Crystal; Space group; Functional; Remark; Result
CdPb5Se6; C2/m; GGA-PBEsol; -; volume 27.4 Å³ per atom
Mn4CaBa3O12; P-3m1; GGA-PBE; not the ground state; energy of formation -2.18 eV per atom
Zn2Ni11O13; Immm; PBE+U; -; "lattice constant a 2.995 Å; lattice constant b 4.236 Å; lattice constant c 38.93 Å"
Si2C3; R3m; rev-vdW-DF2; -; energy of formation 0.48 eV per atom